Computed values

[LDA] ordered W0.5Mo0.5O3 (space group Amm2), uniaxial strain ε = +3% along [010]: energy relative to the unstrained structure = 5.277 meV atom⁻¹, uniaxial stress (tension positive) = 4.056 GPa
[PBE+D3(BJ)] Sr2InSbO6 (space group P4/mmm): G_VRH = 55.98 GPa, isotropic Young's modulus in the Voigt–Reuss–Hill (VRH) scheme = 146.1 GPa, C11 = 265.1 GPa, C12 = 65.41 GPa, C13 = 56.84 GPa, C33 = 239.3 GPa